{"compound": "bare RuAl(110)", "system": "surface Ru atom (bonded to 2 H, 6 Al and 4 Ru; 0.1 Å above the adsorbate-free surface's top heavy atom) beside reacted CoCp2 (split into C10H8Co (on Ru) and 2 × H (on Ru)), coverage 1.00 per nm²", "method": "r²SCAN on r²SCAN+rVV10 geometries", "remark": "other products may be lower", "Q_Bader of Ru (ground state) [e]": -1.53, "final-state Bader charge of Ru, including the core-hole charge [e]": -1.41}
{"compound": "Ti-site Cl at the (131) twin boundary in the C54 phase of TiSi2", "system": "most stable site, one solute atom per 0.73 nm², with a the shortest axis and c the longest", "method": "DFT-r2SCAN", "shortest Cl–Ti interatomic distance involving the solute [Å]": 2.37, "shortest Cl–Si interatomic distance involving the solute [Å]": 2.67, "Cl solute charge from Bader analysis [e]": -0.78, "atomic volume of the Cl solute (Voronoi) [Å^3]": 16.0}
{"compound": "clean NiAl(110)", "system": "Si atom (in C6H18N3Si; bonded to 3 N, and to Ni of the surface) of reacted SiH(NMe2)3 (split into C6H18N3Si (on Al and Ni) and H (on Ni)), adsorbed at a surface density of 1.08 × 10¹⁴ per cm²", "method": "RPBE ΔSCF on r²SCAN+rVV10 geometries", "remark": "not checked against measurements; other products may be lower", "core-level Si 2p3/2 binding-energy shift (relative to Si bonded to H and 3 N in gaseous SiH(NMe2)3, after adding the adsorbate-free surface's work function) [eV]": -0.46}
{"compound": "Cr3Si-type V3As", "system": "relaxed using the r2SCAN functional", "method": "LAK + Boltzmann transport with a constant relaxation time", "remark": "the same calculation in r2SCAN missed its lab check on Hall coefficients for a constant mean free path", "weak-field ordinary Hall coefficient at 295 K [×10⁻¹⁰ m³/C]": 7.99}
{"compound": "zinc-blende AlAs", "space_group": "F-43m", "system": "Si on As's site, charge -1, no free-carrier scattering, 1e20 defects/cm³", "method": "PBEsol (partly with r²SCAN force constants) + T-matrix and Boltzmann transport", "remark": "the same calculation in r2SCAN missed its lab check on dopants that give free carriers", "average phonon-defect scattering rate at 0.5 THz due to the mass difference only [ns⁻¹]": 0.0076, "average phonon-defect scattering rate at 1 THz due to the mass difference only [ns⁻¹]": 0.13, "average phonon-defect scattering rate at 1.5 THz due to the mass difference only [ns⁻¹]": 0.72, "average phonon-defect scattering rate at 2 THz due to the mass difference only [ns⁻¹]": 3.1, "average phonon-defect scattering rate at 3 THz due to the mass difference only [ns⁻¹]": 28, "average phonon-defect scattering rate at 4 THz due to the mass difference only [ns⁻¹]": 68}
{"compound": "the reaction CH3NH* → CH3* + NH* on N/Ti-terminated TiN(100)", "method": "optB88-vdW//rev-vdW-DF2", "remark": "not checked against measurements", "reaction energy with each species adsorbed separately [eV]": 0.58}
{"compound": "clean (-111) surface of monoclinic HfO2", "system": "ordered monolayer of the alcohol C10H5F17O (R-OH → RO* + H*, R = 1H,1H,2H,2H-perfluorodecyl, H* on a surface anion)", "method": "BEEF-vdW on rev-vdW-DF2 geometries", "remark": "this kind of calculation missed its lab check; at one density or more, protons moved, so the layer isn't quite the equation's product", "grafting density that minimizes the energy per molecule (candidates 2.29 and 3.44) [molecules/nm²]": 2.29}
{"compound": "O(2×2)/Ru(0001) surface with hcp-site O at 1/4 ML coverage", "system": "O atom (bonded to H and C; donating an H bond to O) of intact adsorbed CF3COOH, adsorbed at a surface density of 0.99 × 10¹⁴ per cm²", "method": "r²SCAN ΔSCF on r²SCAN+rVV10 geometries", "remark": "its lab check passed, but had no case like this", "O 1s BE (vs. EF, one-point calibration to experiment) [eV]": 533.27}
{"compound": "4H-SiC(0001), with one OH on each top Si atom", "system": "reaction O-H* + MoO2Cl2 → O-MoO2Cl* + HCl (first ligand exchange), 0.98 nm² cell", "method": "transition-state theory on HSE06-D3(BJ)//r²SCAN+rVV10", "remark": "r2SCAN+rVV10 missed its lab check on barriers; a higher saddle may lie on the way; on the hexagonally stacked one of this polytype's two terraces", "common logarithm of the rate constant in s⁻¹ for the adsorbed reactant to cross the barrier at 300 °C": 5.5, "common logarithm of the rate constant in s⁻¹ for the adsorbed reactant to cross the barrier at 400 °C": 6.3}
{"compound": "wurtzite AlN with Gd on 33.3% of the cation sites", "system": "stress-free, one quasi-random Al32Gd16N48 cell", "method": "DFT-r2SCAN", "remark": "the same calculation in r2SCAN+rVV10 missed its lab check", "high-frequency dielectric constant perpendicular to the c axis": 5.40, "εzz^∞ (z ∥ c)": 5.44}
{"compound": "interstitial H near the interface of amorphous Al2O3 on β-Ga2O3(-201)", "system": "1.1 Å into the amorphous Al2O3 from interface 2, bonded to 1 O at charge +1, bonded to 1 Ga at charge -1", "method": "DFT-HSE06", "remark": "one site in one model", "net spin polarization N↑ − N↓ in charge state -1 [μ_B]": 0.00, "shortest bond length of the H atom, to Ga, charge state -1 [Å]": 1.576, "IAO charge of the H atom, charge state -1 [e]": -0.18}
{"compound": "amorphous InGaZnO4 (cooled at 270 K/ps)", "system": "O atom (neighbours Ga at 1.87 Å (which has 5 O), In at 2.05 Å (5 O), In at 2.14 Å (6 O); 1.94 Å from the defect) at an O vacancy (charge +2; the missing O was bonded to 3 In; nearest metals In at 2.3 Å, In at 2.5 Å, In at 2.7 Å, In at 3.2 Å and Ga at 3.5 Å), 1 eV broadening, energy scale calibrated to ZnO's measured peak", "method": "r²SCAN with a full core hole", "remark": "such values missed their lab check; a learned potential made the glass", "leading-edge position of the O K-edge XAS at σ_abs = 0.25 Mb [eV]": 531.29, "O K-edge XAS intensity-weighted average energy (IWAE, 528–548 eV) [eV]": 538.79, "O K-edge XANES peak energy (peak 1 of 4) [eV]": 533.6, "position of the 2nd of 4 oxygen K-edge absorption peaks [eV]": 537.8, "energy of the 3rd of 4 absorption maxima at the oxygen K edge [eV]": 540.5, "O K-edge XAS peak position (4th of 4 peaks) [eV]": 546.3}
{"compound": "dysprosium oxide", "space_group": "Ia-3", "system": "O-site F", "method": "DFT-r2SCAN", "unpaired-spin count for q = +1": 0.0, "unpaired-spin count for q = 0": 1}
{"compound": "IrAl", "space_group": "Pm-3m", "system": "S trapped at a vacancy of Ir, S next to 8 Al and 1 Ir", "method": "r²SCAN+rVV10 on rescaled r²SCAN geometries", "remark": "not checked against measurements; the real crystal is probably full of vacancies, unlike this ideal one; the small cell strains the interstitial, raising its energy", "Eb of interstitial S to the vacancy (no ZPE, Eb > 0 for attraction) [eV]": 3.80, "vacancy trap binding energy for the sulfur interstitial (attraction positive, r2SCAN ZPVE included) [eV]": 3.83}
{"compound": "bare TiN(100) compared with a-Si3N4 terminated by 4.3 NH2 and 4.3 NH groups per nm²", "system": "initial uptake of bis(cyclopentadienyl)ruthenium after the inhibitor acetylacetone (enol) (100 Pa; a full layer wherever it stays), at 10 Pa precursor", "method": "transition-state theory on r²SCAN+rVV10 (no better than guessing on published processes)", "remark": "this method missed its lab check on sticking probabilities; first steps on ideal surfaces, not a film's selectivity; one patch of a glass that a learned potential made; the slab has a lower form; this approach missed its lab check on selectivity; uptake on TiN(100) may be too low", "log₁₀ of the uptake-rate ratio of TiN(100) to Si3N4 at 150 °C": -36.4, "log₁₀ of the uptake-rate ratio of TiN(100) to Si3N4 at 250 °C": -29.3, "log₁₀ of the uptake-rate ratio of TiN(100) to Si3N4 at 350 °C": -24.4}
{"compound": "gaseous TaHF2", "system": "name: difluorohydridotantalum", "method": "PBE0-D3(BJ)//ωB97X-D3(BJ)", "remark": "the singlet is spin-contaminated, so the true gap may differ much; a ground state's spin is unsure", "singlet–triplet electronic energy gap (ES − ET) [eV]": 0.21}
{"compound": "Mo(NH2)Br2* + H* → Mo(NH2)Br* + HBr* on the Mo/N-terminated β-Mo2N(001) surface", "method": "harmonic transition-state theory on r²SCAN+rVV10//rev-vdW-DF2", "remark": "the same calculation in rev-vdW-DF2 missed its lab check on barriers; close to its periodic image, so may depend on the cell's size; no saddle, and the path may rise further", "log10 of the forward rate constant in s⁻¹ at 200 °C, per site at unit coverages": -11.7, "log10 of the forward rate constant in s⁻¹ at 300 °C, per site at unit coverages": -7.2, "log10 of the forward rate constant in s⁻¹ at 400 °C, per site at unit coverages": -4.1}
{"compound": "silicon dangling bond with two N neighbors and one O neighbor, near the interface between Si(001) and Si4O5N2", "system": "1.9 Å into the amorphous Si4O5N2 from interface 1, total charge 0, reaction: Si• + H2O → Si-OH + H", "method": "HISS", "remark": "one path at one site in one model; an end point may not be fully relaxed; the path dips below its start; not checked against measurements", "energy of reaction (final minus initial state) [eV]": -0.16}
{"compound": "α-cristobalite SiO2(101) with 4.9 single silanols per nm²", "system": "reaction O-H* + SiMe3(OEt) → O-SiMe2(OEt)* + CH4 (first ligand exchange), 1.63 nm² cell", "method": "rev-vdW-DF2//r²SCAN+rVV10", "remark": "r2SCAN+rVV10 missed its lab check on barriers", "activation energy from the adsorbed state [eV]": 1.94, "transition-state energy relative to the separated reactants [eV]": 1.12, "reverse activation energy from the adsorbed products [eV]": 3.12, "effective energy barrier including the desorption step (largest climb from any state to any later state) [eV]": 1.94}
{"compound": "the gas-phase dissociative ionization e⁻ + IrO2Cl → IrOCl + O⁺ + 2 e⁻", "method": "ωB97M-V//ωB97X-D3(BJ)", "remark": "not checked against measurements", "thermodynamic energy threshold E_thr at 0 K [eV]": 18.35}
{"compound": "AlClI2 adsorbed on θ-CuAl2(001) with Al termination", "method": "detailed balance with unit sticking on r²SCAN+rVV10//rev-vdW-DF2", "remark": "the same calculation in rev-vdW-DF2 missed its lab check on binding energies", "common logarithm of the desorption rate coefficient k_des in s⁻¹ at 200 °C": -4.1, "common logarithm of the desorption rate coefficient k_des in s⁻¹ at 300 °C": -0.5, "common logarithm of the desorption rate coefficient k_des in s⁻¹ at 400 °C": 2.0}
{"compound": "beta-gallium oxide", "system": "Ga self-interstitial, spin magnetic moments of 1 and 0 μB in charge states +2 and +1, respectively", "method": "DFT-HSE06", "remark": "one charge is never the lowest (negative U); the host also self-traps holes; from an extrapolated curve; such barriers missed their lab check, and real ones can be far lower", "Marcus hole-capture barrier, q = +1 [eV]": 1.29}
{"compound": "aqueous conversion of [TeF(OH)3(H2O)] (distorted square pyramidal, singlet) to [TeF(OH)3] (seesaw, singlet)", "system": "reaction balanced with liquid water", "method": "PBE0-D3(BJ)/SMD//B3LYP-D4 with no outer waters", "remark": "not checked against measurements", "standard free energy change ΔG° at 25 °C [kJ/mol]": -12.3}
{"compound": "bare W(110)", "system": "reaction AlMe3 → AlMe2* + Me* (AlMe3 = trimethylaluminium) at a full inhibitor layer of acetic acid (bound by AcOH → C2H3O2* + ½ H2; 7.4 per nm²), less one molecule per cell,, 1.48 nm² cell", "method": "rev-vdW-DF2//r²SCAN+rVV10", "remark": "not checked against measurements; from a constrained structure, not a true saddle; the inhibitors move aside, over an unknown barrier; the true top may be higher", "transition-state energy relative to the separated reactants [eV]": 1.46, "activation barrier from the adsorbed state [eV]": 1.46}